Calculated properties

Crystal & Case & Method & Remark & Result \\
\hline
octafluorocyclobutane adsorbed on bare rutile TiO2(110) & coverage 0.87 per nm², intact & ωB97M-V//r²SCAN+rVV10 & not checked against measurements; depends on the slab's thickness & adsorption energy (negative if bound) -0.65 eV \\
CH3CN adsorbed on N/Ti-terminated TiN(100) & - & r²SCAN+rVV10//rev-vdW-DF2 & the same calculation in rev-vdW-DF2 missed its lab check & adsorption energy (negative if bound) -0.75 eV; formation energy (against CH4(g), NH3(g) and H2(g)) 3.08 eV \\
MoO$_{2}$Cl$_{2}$ adsorbed on Cl-precovered Mo(110) with 5.3 Cl atoms per nm² & 1.12 nm² surface supercell & optB88-vdW//rev-vdW-DF2 & the same calculation in rev-vdW-DF2 missed its lab check on clean surfaces; the layer rearranges into a higher form than its reference, and a lower one may exist; an adsorbed state may be short-lived; it may split as it lands & adsorption energy (negative if bound) -3.63 eV; change in adsorption energy from the clean surface (positive if weaker) 1.32 eV \\
C$_{2}$H$_{4}$ adsorption complex on OH-covered amorphous SiO$_{2}$, with 4.1 OH groups/nm² & undissociated, 0.69 molecules/nm² & rev-vdW-DF2//r²SCAN+rVV10 & the same calculation in r2SCAN+rVV10 missed its lab check; one small patch, and a learned potential made the glass; the surface is metastable, as it has a lower form; at best metastable, as a reacted form is lower in r2SCAN+rVV10 & adsorption energy (negative if bound) -0.38 eV \\
NiCp2 adsorbed on fluorinated monoclinic HfO2(-111), with 18.3 F per nm² & undissociated, 0.76 molecules/nm² & r²SCAN+rVV10 & not checked against measurements; the surface is metastable, as it has a lower form; a bond of the surface opens & adsorption energy (negative if bound) -0.71 eV \\
Ru(tmm)(CO)3 adsorbed on Ru(0001) precovered with 10.1 H per nm² & 1.59 nm² cell, tmm: trimethylenemethane & rev-vdW-DF2 & this method missed its lab check on clean surfaces; an adsorbed state may be short-lived; the search may have missed a lower arrangement of the layer & adsorption energy (negative if bound) -2.71 eV; change in adsorption energy from the clean surface (positive if weaker) 0.69 eV \\
SiH$_{3}$Br on Si-terminated Mo$_{3}$Si(110) & - & r²SCAN+rVV10//rev-vdW-DF2 & the same calculation in rev-vdW-DF2 missed its lab check; some starts fell apart, so it may be short-lived & adsorption energy (negative if bound) -1.75 eV; formation energy (against SiH4(g), HBr(g) and H2(g)) -2.52 eV \\
SiHMe3 adsorbed on Si0.5Ge0.5(100)-(2×1), with one H on each dimer atom & undissociated, 0.82 molecules/nm² & ωB97M-V//r²SCAN+rVV10 & not checked against measurements; one random arrangement of the alloy & adsorption energy (negative if bound) -0.41 eV \\
Si$_{2}$Cl$_{6}$ adsorbed on freestanding monolayer h-BN & undissociated, 0.74 molecules/nm² & HSE06-D3//r²SCAN+rVV10 & not checked against measurements & adsorption energy (negative if bound) -0.57 eV \\
SiF$_{4}$* on the Si-terminated hexagonal MoSi$_{2}$(10-11) surface & - & r²SCAN+rVV10//rev-vdW-DF2 & the same calculation in rev-vdW-DF2 missed its lab check & adsorption energy (negative if bound) -0.26 eV; formation energy (against HF(g), SiH4(g) and H2(g)) -5.80 eV \\
HCOOH on mono-H-terminated Si(100)-(2×1), both dimer atoms carrying one H each & undissociated, 0.85 molecules/nm² & RPBE-D3//r²SCAN+rVV10 & not checked against measurements; at best metastable, as a reacted form is lower in r2SCAN+rVV10 & adsorption energy (negative if bound) -0.22 eV \\
N$_{2}$O on clean amorphous InGaZnO$_{4}$ & undissociated, 0.86 molecules/nm² & ωB97M-V//r²SCAN+rVV10 & not checked against measurements; one small patch, and a learned potential made the glass & adsorption energy (negative if bound) -0.54 eV \\
ZrCp(NMe2)3 adsorbed on fluorinated α-Al2O3(0001), with 15.3 bridging F per nm² & undissociated, 0.73 molecules/nm² & HSE06-D3//r²SCAN+rVV10 & not checked against measurements & adsorption energy (negative if bound) -0.76 eV \\
AlN(0001) with NH$_{2}$ on three of every four top Al atoms and NH$_{3}$ on the fourth, with adsorbed MoO$_{2}$Cl$_{2}$ & undissociated, 1.00 molecules/nm² & HSE06-D3//r²SCAN+rVV10 & not checked against measurements; the slab has an unscreened polarization field & adsorption energy (negative if bound) -0.74 eV \\
H2S adsorbed on fluorinated monoclinic ZrO2(001), with 7.5 bridging F per nm² & coverage 0.93 per nm², intact & ωB97M-V//r²SCAN+rVV10 & not checked against measurements & adsorption energy (negative if bound) -0.84 eV \\
Al(CH$_{3}$)$_{2}$Cl adsorbate on W(110) & - & r²SCAN+rVV10//rev-vdW-DF2 & the same calculation in rev-vdW-DF2 missed its lab check; some starts fell apart, so it may be short-lived & adsorption energy (negative if bound) -2.39 eV; formation energy (against Al(s), CH4(g), HCl(g) and H2(g)) -2.17 eV \\